Within r2SCAN, the 180° (010) wall between ferroelectric domains of Pca21 orthorhombic HfO2 (Pbca-like wall (tetragonal pattern reversed, polar layers in register), -1% biaxial strain across the polar axis) (remark: not checked against measurements; a lower form on the path isn't counted) is found to have a DW energy of -48.8 mJ/m² and a DW motion barrier, whole wall one step, O crossing the cation plane of 233.6 mJ/m².
Within PBEsol, the 180° domain wall parallel to (10-10) in MgSe (wurtzite, P6_3mc) (zigzag inversion domain boundary of IDB* type, (0001) biaxial strain of -3%) (remark: not checked against measurements) is found to have a DW energy of 92.6 mJ/m², an energy barrier for domain-wall motion by one step, per unit area of 226.5 mJ/m² and a polarization change across the domain wall of 111.3 μC cm⁻².
the 180° (100) wall between ferroelectric domains of Pca21 orthorhombic ZrO2 (same tetragonal pattern in both domains, half-unit-cell polar-layer offset, -1.5% strain along a and 0% along b, both perpendicular to the polarization) was studied in LDA on r2SCAN+rVV10 geometries (remark: not checked against measurements), where its DW energy equals 317.6 mJ/m².
Within HSE06 on r2SCAN+rVV10 geometries, the 180° domain wall parallel to (10-10) in Al0.574Mg0.213Ti0.213N (wurtzite, P6_3mc) (inversion boundary IDB* with zigzag structure, one sample of random alloy disorder on 216 sites) (remark: not checked against measurements) is found to have a DW energy of 179 mJ/m² and a mean domain-wall motion barrier (rigid planar wall, one step) of 294 mJ/m².
Within r2SCAN, the 180° (010) wall between ferroelectric domains of Pca21 orthorhombic Hf0.5Zr0.5O2 (with the tetragonal pattern kept and the polar layers in register, cations ordered in planes that alternate along b) (remark: not checked against measurements) is found to have a DW energy of 337.9 mJ/m², a barrier for the whole wall to move one step, with oxygen staying in its cation tetrahedron of 51.7 mJ/m² and a polarization change across the domain wall, O staying in its cation tetrahedron of 104.1 μC cm⁻².
Within PBEsol on r2SCAN+rVV10 geometries, the 180° domain wall parallel to (10-10) in Al0.667Ga0.333N (wurtzite, P6_3mc) (inversion boundary IDB* with zigzag structure, one sample of random alloy disorder on 216 sites) (remark: not checked against measurements) is found to have a DW energy of 280 mJ/m² and a mean domain-wall motion barrier (rigid planar wall, one step) of 539 mJ/m².
the 180° domain wall parallel to (11-20) in Al0.750Sc0.125Y0.125N (wurtzite, P6_3mc) (armchair polarity-inversion boundary, single sample of random alloy occupancy over 240 sites) was studied in r2SCAN on r2SCAN+rVV10 geometries (remark: not checked against measurements), where its DW energy equals 232 mJ/m² and its mean domain-wall motion barrier (rigid planar wall, one step) equals 207 mJ/m².
Within r2SCAN+rVV10, the 180° domain wall parallel to (31-40) in ZnS (wurtzite, P6_3mc) (IDB* model, kink interval 3½ cells, step mechanism: kink motion, biaxial strain (in the plane perpendicular to the polarization axis): +2%) (remark: not checked against measurements) is found to have a DW energy of 160.7 mJ/m², an energy barrier for domain-wall motion by one step, per unit area of 56.6 mJ/m², an Ec for barrierless motion of the whole domain wall (0 K) of 20 MV/cm and a polarization change across the domain wall of 122.0 μC cm⁻².
Within r2SCAN+rVV10, the 180° domain wall parallel to (31-40) in GaN (wurtzite, P6_3mc) (IDB* model, kink interval 3½ cells, step mechanism: kink motion, biaxial strain (in the plane perpendicular to the polarization axis): -3%) (remark: not checked against measurements) is found to have a DW energy of 452.6 mJ/m², an energy barrier for domain-wall motion by one step, per unit area of 199.2 mJ/m², an Ec for barrierless motion of the whole domain wall (0 K) of 32 MV/cm and a polarization change across the domain wall of 294.6 μC cm⁻².
the 180° domain wall parallel to (10-10) in CuI (wurtzite, P6_3mc) (zigzag inversion domain boundary of IDB* type, (0001) biaxial strain of -3%) was studied in LDA on r2SCAN+rVV10 geometries (remark: not checked against measurements; sensitive to the k-mesh; a lower form on the path isn't counted), where its DW energy equals -107.2 mJ/m².
the 180° domain wall on (10-10) in wurtzite Al0.630Sc0.370N (the zigzag inversion boundary IDB*, one random arrangement of 216 sites) was studied in r2SCAN on r2SCAN+rVV10 geometries (remark: not checked against measurements), where its DW energy equals 155 mJ/m² and its mean domain-wall motion barrier (rigid planar wall, one step) equals 315 mJ/m².
the 180° domain wall parallel to (10-10) in ZnO (wurtzite, P6_3mc) (zigzag inversion domain boundary of IDB* type, (0001) biaxial strain of +1%) was studied in PBEsol (remark: not checked against measurements), where its DW energy equals 150.5 mJ/m², its energy barrier for domain-wall motion by one step, per unit area equals 199.6 mJ/m² and its polarization change across the domain wall equals 162.2 μC cm⁻².
Within PBEsol on r2SCAN+rVV10 geometries, the 180° domain wall parallel to (10-10) in Al0.926Ca0.037Si0.037N (wurtzite, P6_3mc) (inversion boundary IDB* with zigzag structure, one sample of random alloy disorder on 216 sites) (remark: not checked against measurements) is found to have a DW energy of 228 mJ/m² and a mean domain-wall motion barrier (rigid planar wall, one step) of 496 mJ/m².
the 180° domain wall parallel to (31-40) in LiI (wurtzite, P6_3mc) (IDB*-type boundary kinked every 3½ cells, advancing by displacement of its kinks) was studied in LDA on r2SCAN+rVV10 geometries (remark: not checked against measurements), where its DW energy equals 32.8 mJ/m² and its energy barrier for domain-wall motion by one step, per unit area equals 17.1 mJ/m².
the 180° domain wall parallel to (11-20) in SiC (wurtzite, P6_3mc) (inversion domain boundary of armchair type, -2% equibiaxial strain ⊥ c) was studied in PBEsol (remark: not checked against measurements), where its DW energy equals 604.2 mJ/m², its energy barrier for domain-wall motion by one step, per unit area equals 606.8 mJ/m² and its polarization change across the domain wall equals 400.1 μC cm⁻².
Within LDA on r2SCAN+rVV10 geometries, the 180° domain wall parallel to (21-30) in GaP (wurtzite, P6_3mc) (IDB* model, kink interval 2½ cells, step mechanism: kink motion, biaxial strain (in the plane perpendicular to the polarization axis): +3%) (remark: not checked against measurements) is found to have a DW energy of 232.1 mJ/m² and an energy barrier for domain-wall motion by one step, per unit area of 167.6 mJ/m².
the 180° domain wall parallel to (11-20) in Al0.583Y0.417N (wurtzite, P6_3mc) (armchair polarity-inversion boundary, single sample of random alloy occupancy over 240 sites) was studied in LDA on r2SCAN+rVV10 geometries (remark: not checked against measurements), where its DW energy equals 155 mJ/m² and its mean domain-wall motion barrier (rigid planar wall, one step) equals 157 mJ/m².
Within r2SCAN+rVV10, the 180° domain wall on (010) in polar orthorhombic (Pca21) Hf0.250Zr0.750O2 (with the tetragonal pattern reversed and the polar layers in register, which is locally Pbca, one random arrangement of 168 sites) (remark: not checked against measurements) is found to have a DW energy of -29 mJ/m² and a mean barrier for the wall to move one step, held flat (with oxygen crossing the cation plane) of 220 mJ/m².
the 180° domain wall parallel to (21-30) in Ga0.630Sc0.370N (wurtzite, P6_3mc) (IDB* inversion domain boundary, kinks every 2½ unit cells, wall step by motion of these kinks, one realization of random disorder on 216 sites) was studied in PBEsol on r2SCAN+rVV10 geometries (remark: not checked against measurements), where its DW energy equals 205 mJ/m².
Within r2SCAN on r2SCAN+rVV10 geometries, the 180° domain wall parallel to (10-10) in Al0.833Gd0.167N (wurtzite, P6_3mc) (inversion boundary IDB* with zigzag structure, one sample of random alloy disorder on 216 sites) (remark: not checked against measurements) is found to have a DW energy of 184 mJ/m² and a mean domain-wall motion barrier (rigid planar wall, one step) of 507 mJ/m².
Within r2SCAN on r2SCAN+rVV10 geometries, the 180° domain wall on (11-20) in wurtzite Al0.875Sc0.125N (the armchair inversion boundary, one random arrangement of 240 sites) (remark: not checked against measurements) is found to have a DW energy of 254 mJ/m² and a mean domain-wall motion barrier (rigid planar wall, one step) of 270 mJ/m².
the 180° domain wall parallel to (11-20) in Al0.917Yb0.083N (wurtzite, P6_3mc) (armchair polarity-inversion boundary, single sample of random alloy occupancy over 240 sites) was studied in LDA on r2SCAN+rVV10 geometries (remark: not checked against measurements), where its DW energy equals 263 mJ/m² and its mean domain-wall motion barrier (rigid planar wall, one step) equals 266 mJ/m².
the 180-degree domain wall lying in the (100) plane of tetragonal Pb0.833Ca0.167TiO3 (1 random config., N_sites = 180) was studied in r2SCAN on r2SCAN+rVV10 geometries (remark: not checked against measurements), where its DW energy equals 240 mJ/m² and its mean domain-wall motion barrier (rigid planar wall, one step) equals 182 mJ/m².
Within LDA on r2SCAN+rVV10 geometries, the 180° domain wall parallel to (11-20) in Ga0.683Sc0.317N (wurtzite, P6_3mc) (armchair polarity-inversion boundary, single sample of random alloy occupancy over 240 sites) (remark: not checked against measurements) is found to have a DW energy of 269 mJ/m² and a mean domain-wall motion barrier (rigid planar wall, one step) of 180 mJ/m².
the 180° domain wall parallel to (10-10) in ZnSe (wurtzite, P6_3mc) (zigzag inversion domain boundary of IDB* type, (0001) biaxial strain of +3%) was studied in HSE06 on r2SCAN+rVV10 geometries (remark: not checked against measurements), where its DW energy equals 93.1 mJ/m² and its energy barrier for domain-wall motion by one step, per unit area equals 190.7 mJ/m².
the 180° domain wall parallel to (10-10) in Al0.583Mg0.278Ta0.139N (wurtzite, P6_3mc) (inversion boundary IDB* with zigzag structure, one sample of random alloy disorder on 216 sites) was studied in HSE06 on r2SCAN+rVV10 geometries (remark: not checked against measurements; the walls aren't all flat), where its DW energy equals 172 mJ/m² and its mean domain-wall motion barrier (rigid planar wall, one step) equals 267 mJ/m².
Within PBEsol on r2SCAN+rVV10 geometries, the (11-20) 180° domain boundary of R3c Li0.909Na0.091NbO3 (the Y wall, one random arrangement of 220 sites) (remark: not checked against measurements) is found to have a DW energy of 140 mJ/m² and a mean domain-wall motion barrier (rigid planar wall, one step) of 24 mJ/m².
Within r2SCAN on r2SCAN+rVV10 geometries, the 180° domain wall parallel to (11-20) in Zn0.917Mg0.083O (wurtzite, P6_3mc) (armchair polarity-inversion boundary, single sample of random alloy occupancy over 240 sites) (remark: not checked against measurements) is found to have a DW energy of 190 mJ/m² and a mean domain-wall motion barrier (rigid planar wall, one step) of 129 mJ/m².
the 180° domain wall parallel to (10-10) in Al0.741Mg0.130Hf0.130N (wurtzite, P6_3mc) (inversion boundary IDB* with zigzag structure, one sample of random alloy disorder on 216 sites) was studied in HSE06 on r2SCAN+rVV10 geometries (remark: not checked against measurements), where its DW energy equals 165 mJ/m² and its mean domain-wall motion barrier (rigid planar wall, one step) equals 340 mJ/m².
Within HSE06 on r2SCAN+rVV10 geometries, the 180° domain wall parallel to (11-20) in AlN (wurtzite, P6_3mc) (armchair IDB) (remark: not checked against measurements) is found to have a DW energy of 289.2 mJ/m² and an energy barrier for domain-wall motion by one step, per unit area of 301.5 mJ/m².
Within PBEsol, the 180° domain wall parallel to (31-40) in BN (wurtzite, P6_3mc) (IDB* model, kink interval 3½ cells, step mechanism: kink motion, biaxial strain (in the plane perpendicular to the polarization axis): +4%) (remark: not checked against measurements) is found to have a DW energy of 748.4 mJ/m² and a polarization change across the domain wall of 401.8 μC cm⁻².
the 180° (010) wall between ferroelectric domains of Pca21 orthorhombic Hf0.821Y0.089Nb0.089O2 (phase flip of the tetragonal pattern, polar layers coincident across the wall, Pbca-like local stacking, a single random decoration of 168 lattice sites) was studied in HSE06 on r2SCAN+rVV10 geometries (remark: not checked against measurements), where its DW energy equals -14 mJ/m² and its mean barrier for the wall to move one step, held flat (with oxygen crossing the cation plane) equals 297 mJ/m².